Simulation summary

At the HSE06 level, Na6LaLuAs4 (C2/m) (remark: doubtful: it includes the strain energy of another functional's geometry) shows a Na3LaAs2–Na3LuAs2 mixing energy (P-3m1 endmembers as reference) of 9.780 meV per atom.